DFT results

Rb2MnP2S6 [P21/c] / r²SCAN+rVV10 / absolute value of the nuclear quadrupole coupling constant of manganese 8.46 MHz / highest-frequency Mn NQR line 2.33 MHz / electric field gradient Vzz at P -1.17 ×10²¹ V/m² / asymmetry parameter of the electric field gradient at P 0.22
InSn2Bi [Pmmn] / r²SCAN+rVV10 / spectral reflectance R(λ) at 450 nm 85 % / spectral reflectance R(λ) at 550 nm 84 % / spectral reflectance R(λ) at 633 nm 83 % / spectral reflectance R(λ) at 650 nm 82 %
CaAu4In [Cmmm] / DFT (r2SCAN) / optical absorption per unit volume of a small spherical particle in water between 400 and 700 nm 22 μm²/μm³ / optical absorption per unit volume of a small spherical particle in water between 700 and 1350 nm 3.8 μm²/μm³
TaZnGa2 [I-4m2] / DFT (r2SCAN) / nearest-neighbour Ta–Ga distance 2.64 Å / nearest-neighbour Zn–Ga distance 2.64 Å
Zn2PdF6 [P-31m] / DFT (r2SCAN) / C11 161 GPa / C12 95.1 GPa / C13 83.1 GPa / C33 101 GPa / C44 46.7 GPa / C15 -10.8 GPa
CaNi2Zn9 [P6/mmm] / DFT (r2SCAN) / optical absorption per unit volume of a small spherical particle in water between 400 and 700 nm 13 μm²/μm³ / optical absorption per unit volume of a small spherical particle in water between 700 and 1350 nm 4.4 μm²/μm³
V3Cr2B6 [Cmmm] / DFT (r2SCAN) / C44 234 GPa / C55 280 GPa / C66 245 GPa
Ca2GdTaO6 [Pc] / hybrid DFT (HSE06) / computed minimum vertical gap between the valence and conduction bands 6.10 eV / computed electronic band gap Eg with SOC included 5.99 eV
Bi7O4(PO4)4 [P-1] / DFT (r2SCAN) / C44 52.1 GPa / C55 38.7 GPa / C66 29.9 GPa / C14 -7.3 GPa / C15 -10.7 GPa / C16 -2.1 GPa
SrIn3Al [I4mm] / DFT (r2SCAN) / average interband ε₂ between 800 and 2500 nm 24
Y4AlS3 [Cmmm] / DFT (r2SCAN) / Y 4d PDOS per atom integrated over occupied states 2.1 / Al 3p PDOS per atom integrated over occupied states 2.4 / mean energy of the filled aluminum 3p states measured from the Fermi level -1.28 eV / S 3p PDOS per atom integrated over occupied states 4.7 / mean energy of the filled sulfur 3p states measured from the Fermi level -5.11 eV
copper(II) tetrafluoroborate (Cu(BF4)2) [C2/m] / r²SCAN+rVV10 / E_f -2.68 eV per atom
cesium tetrabromogallate (CsGaBr4) [Pnma] / r²SCAN+rVV10 / average Bader volume of Cs 40.3 Å^3 / average Bader volume of Ga 12.5 Å^3 / average Bader volume of Br 41.6 Å^3
Ca2SnN [Cmcm] / DFT (r2SCAN) / CIELAB lightness L* 75 / color coordinate a* -2 / b* (CIELAB color) 11 / CIELAB chroma 11
Cu3TiSe4 [P-43m] / DFT (r2SCAN) / CIELAB lightness L* 58 / color coordinate a* -3 / b* (CIELAB color) -9 / CIELAB chroma 9
Li4CrSbO6 [C2] / r²SCAN+U / pressure derivative of the band gap 31.3 meV/GPa / computed ∂Eg/∂(ln V) -3.38 eV / computed dE_g^dir/d ln V -3.40 eV / logarithmic derivative of the magnetic moment with respect to volume 0.08 / K 108 GPa
V3W2Cr4 [P-3m1] / DFT (r2SCAN) / average interband ε₂ between 800 and 2500 nm 44
PbAlSbO6 [P-31c] / DFT (r2SCAN) / me* in the ab plane 0.22 m₀ / me* along c 0.18 m₀
Rb4AcNp3O12 [C2/m] / r²SCAN+U / E_f -2.90 eV per atom
Sc10Ga3Sb3 [P-62m] / DFT (r2SCAN) / bulk modulus K 80 GPa
V3RuIr2 [P4/mmm], 193Ir Mössbauer spectrum / DFT (r2SCAN) / Ir isomer shift relative to Ir metal 1.24 mm/s
K4La3YS8 [R-3m] / r²SCAN+rVV10 / S 3p PDOS per atom integrated over occupied states 4.9 / occupied S 3p band center relative to the valence band maximum -1.05 eV
Cs3Sr2UTe6 [C2/m] / r²SCAN+rVV10 shifted to the HSE06 gap / computed offset of the absorption onset above the band gap 0.08 eV / photon energy at which the direct absorption coefficient reaches 10 μm⁻¹ 1.77 eV / direct-transition absorption coefficient α(589 nm) 7.5 per μm / theoretical maximum power conversion efficiency of a 0.5 μm thick solar cell from direct absorption 29.0 %
PbPaCl6 [C2/m] / r²SCAN+rVV10 / conduction-band effective mass along the [10−1] axis 0.71 m₀ / conduction-band effective mass along the [101] axis 5.5 m₀ / effective electron mass in the b direction 31 m₀
La2Cu2Ag [Cmmm] / DFT (r2SCAN) / absolute value of the nuclear quadrupole coupling constant of copper 26.3 MHz / highest-frequency Cu NQR line 13.2 MHz / electric field gradient Vzz at Ag -8.66 ×10²¹ V/m² / asymmetry parameter of the electric field gradient at Ag 0.29
La2Ag4Ga3Sn [P-4m2] / DFT (r2SCAN) / mean atomic volume 22.0 Å³ per atom
PZT 25/75 (Pb4ZrTi3O12) [I4mm] / DFT (r2SCAN) / me* in the ab plane 0.72 m₀
Ca4RhPd [C2/c] / DFT (r2SCAN) / Ca-3d N(EF) per eV per Ca atom 0.33 / Rh-4d N(EF) per eV per Rh atom 0.20 / Pd-4d N(EF) per eV per Pd atom 0.064
Pb3Ga2Cl8 [C2/m] / r²SCAN+rVV10 / average Bader volume of Pb 24.1 Å^3 / average Bader volume of Ga 24.2 Å^3 / average Bader volume of Cl 34.8 Å^3
La2Cu2Zn15 [R-3m] / DFT (r2SCAN) / ⟨q_Bader⟩(La) 1.40 e / ⟨q_Bader⟩(Cu) -0.22 e / ⟨q_Bader⟩(Zn) -0.16 e
C16H14 [C2/c] / r²SCAN+rVV10 / ⟨q_Bader⟩(C) -0.03 e / ⟨q_Bader⟩(H) 0.03 e
NdPd2Ge [Pnma] / DFT (r2SCAN) / unscreened Drude plasma energy 2.30 eV / minimum Drude plasma frequency over polarization directions 1.73 eV / lowest plasmon energy ħω_pl 12.45 eV / Q_LSP (−ε′/ε″) at 633 nm 0.01 / solar absorptance αs (opaque) 46 % / visible transmittance T_vis at a film thickness of 10 nm 24 %